compound, space group, case, method, remark, result
α-aluminum oxide, R-3c, "As_Al, net magnetization 0 μB (q = 0), 1 μB (q = -1)", DD-r2SCAN, such values missed their lab check, "Franck–Condon shift d_FC in charge state 0, from the geometry of charge state -1 2.16 eV; Huang–Rhys factor for lattice relaxation after the charge-state change -1 → 0, evaluated in charge state 0 66; effective phonon frequency ħΩ for charge state 0 in the 0/-1 configuration coordinate diagram 28 meV; Franck–Condon shift d_FC in charge state -1, from the geometry of charge state 0 2.92 eV; Huang–Rhys factor for lattice relaxation after the charge-state change 0 → -1, evaluated in charge state -1 100; effective phonon frequency ħΩ for charge state -1 in the 0/-1 configuration coordinate diagram 26 meV"
AlN(0001) with 75 % F coverage relative to top-layer Al, -, "reaction Al(OCH3)2* + F* + CH3OH(g) → Al(OCH3)3* + HF(g) at a top Al atom (originally bonded to 3 N and 3 F), 1.33 nm^2 surface supercell", rev-vdW-DF2//r2SCAN+rVV10, not checked against measurements; a state may be metastable; the polar slab has an unscreened field, ligand uptake energy (negative = exothermic) 0.09 eV
Cl adatoms on Al-terminated D023-ZrAl3(110), -, cell cross-section 1.47 nm^2, rev-vdW-DF2, not checked against measurements, "average formation energy per adsorbed species at 9.5 per square nanometre, relative to Cl2 in the gas phase -2.23 eV; average formation energy per adsorbed species at 10.2 per square nanometre, relative to Cl2 in the gas phase -2.20 eV"
Sb diffusion in bulk fcc Rh, -, -, DFT (r2SCAN), this method missed its lab check, substitutional Sb energy relative to the most stable Sb site there 0.00 eV; excess energy of the Sb_Rh–V_Rh defect complex over the most favorable Sb state there 1.39 eV
amorphous GaZnO_x (Ga/Zn = 1/1), -, "O atom (neighbours Ga at 1.86 Å (which has 4 O), Ga at 1.88 Å (4 O), Ga at 1.99 Å (5 O)), melt-quench model no. 6, without defects, 1 eV smearing, energy calibration from the experimental ZnO peak position", LAK with a full core hole on r2SCAN geometries, such values missed their lab check; a learned potential made the glass, oxygen K-edge XAS onset (0.25 Mb cross-section threshold) 532.93 eV; normalized first moment of the O K-edge XAS spectrum over 528–548 eV 538.60 eV; E_peak of the O K-edge absorption (single peak) 535.3 eV
"dissociation of adsorbed SiH3Cl into adsorbed SiH3 and adsorbed Cl on Ni-terminated δ-Ni2Si(100), axes ordered b < a < c, at a CO precoverage of 5.7 nm⁻²", -, cell cross-section 1.05 nm^2, harmonic transition-state theory on rev-vdW-DF2, "this method missed its lab check on clean surfaces' barriers; the layer rearranges into a higher form than its reference, and a lower one may exist; it may split as it lands; the barrier may be too high, as the path starts above the reactants' lowest state; no saddle was found on the path", lg(k_fwd/s⁻¹) at 200 °C 3.7; lg(k_fwd/s⁻¹) at 300 °C 5.5; lg(k_fwd/s⁻¹) at 400 °C 6.7
the aqueous equilibrium [Sn(SO4)(H2O)3] + SO4²⁻ ⇌ [Sn(SO4)2]²⁻ + 3 H2O, -, "ligand, in any protonation state: sulfate", ωB97M-V/C-PCM//B3LYP-D4 with no outer waters, the same calculation in ωB97M-V/SMD missed its lab check, log stability constant (log₁₀ K) at 25 °C 14.1
gas-phase dissociation Zn(dmp)2 → Zn(dmp) + dmp, -, dmp: 3-dimethylaminopropyl, ωB97M-V//ωB97X-D3(BJ), not checked against measurements, D_0 3.39 eV
"Si(111) slab with Br surface coverage of 3.9 atoms per square nanometre, built from the bare (2×2) surface with adatoms and rest atoms", -, 1.53 nm^2 surface supercell, r2SCAN+rVV10, this method missed its lab check on level shifts, "E_v of the slab's upper half relative to E_vac -5.58 eV; lowest unoccupied state in the upper half of the slab, referenced to the vacuum level -4.66 eV"
bare Pd(111), -, "Si atom (in SiH; bonded to H, and to 3 Pd of the surface) of the adsorbed product of the step SiH4 → SiH3* + H*, coverage 0.95 per nm²", RPBE ΔSCF on r2SCAN+rVV10 geometries, "its lab check passed, but had no case like this; the product may have lower forms", Si 2p3/2 core-level binding energy relative to E_F (calibrated against one experimental peak) 99.89 eV
the aqueous cleavage of the Si-Si bond of Si(OH)3-Si(GeH3)3 (a cluster model of SiGe) by HF, -, "3 further explicit waters, etchant at 1 mol/L, associative path", ωB97M-V/SMD//B3LYP-D4, this method missed its lab check, Gibbs free energy change from the separated reactants to the product complex at 25 °C -101.9 kJ/mol
clean (001) face of HfO2 in the monoclinic phase, -, "surface Hf atom (bonded to 6 O; 0.9 Å below the adsorbate-free surface's top heavy atom) beside reacted SiF4 (split into F3Si (on Hf and O) and F (on Hf)), adsorbed at an areal density of 0.95/nm²", r2SCAN ΔSCF on r2SCAN+rVV10 geometries, "its lab check passed, but had no case like this; the surface is metastable, as it has a lower form; other products may be lower; less sure for a transition metal in a compound", E_B(Hf 4f7/2) − E_B(substrate Hf 4f7/2) 0.01 eV; initial-state contribution to the substrate-referenced hafnium 4f7/2 binding-energy shift -0.17 eV; screening component of the substrate-referenced hafnium 4f7/2 binding-energy shift 0.18 eV
clean MgO(100) slab, -, "Cl atom (bonded to Si, and to Mg of the surface; Cl-Si 2.11 Å, Cl-surface Mg 2.75 Å) of intact adsorbed SiHCl3, adsorbed at an areal density of 0.71/nm²", r2SCAN ΔSCF on r2SCAN+rVV10 geometries, "its lab check passed, but had no case like this; a bond of the surface opens", BE(Cl 2p3/2) relative to E_vac of the surface prior to adsorption (single-line experimental calibration) 204.21 eV
reaction of HfF4 with PH3 to form Hf(PH2)F3 and HF in the gas phase, -, -, transition-state theory with Eckart tunneling on PBE0-D3(BJ)//ωB97X-D3(BJ), the same calculation in ωB97M-V missed its lab check on rates, log₁₀ of the second-order rate constant (cm³ molecule⁻¹ s⁻¹) in the infinite-pressure limit at 100 °C -31.0; log₁₀ of the second-order rate constant (cm³ molecule⁻¹ s⁻¹) in the infinite-pressure limit at 200 °C -27.1; log₁₀ of the second-order rate constant (cm³ molecule⁻¹ s⁻¹) in the infinite-pressure limit at 300 °C -24.6; log₁₀ of the second-order rate constant (cm³ molecule⁻¹ s⁻¹) in the infinite-pressure limit at 400 °C -22.7
amorphous In-Ga-Zn-O (In:Ga:Zn = 1:2:1), -, "O atom (neighbours Ga at 1.95 Å (which has 4 O), Ga at 1.95 Å (4 O), In at 2.25 Å (5 O), Zn at 2.32 Å (4 O); 1.58 Å from the defect) at an O vacancy (charge +2; the missing O was bonded to 1 In, 1 Ga and 1 Zn; nearest metals Ga at 1.9 Å, Zn at 2.1 Å, In at 3.0 Å, In at 3.1 Å and In at 3.4 Å)", r2SCAN ΔSCF, "not checked against measurements; a learned potential made the glass; the structure isn't a minimum in HSE06; includes a lasting rearrangement of the glass; without the cell's charged background, about 0.2 eV higher per unit of positive charge", O 1s BE shift vs. mean O BE of the defect-free film 1.02 eV
α-quartz SiO2(0001) at a coverage of 9.7 F nm⁻², -, "etch step (*O)2SiF2 + H(g) → (*O)SiHF2 + *O• (H• breaking the Si-O back bond, from the Si side), supercell cross-section 1.44 nm²", HSE06-D3(BJ)//r2SCAN+rVV10 with a ωB97M-V cluster correction, not checked against measurements, adsorption energy E_ads before reaction (negative = exothermic) 0.02 eV; E(product) − E(separated reactants) 1.94 eV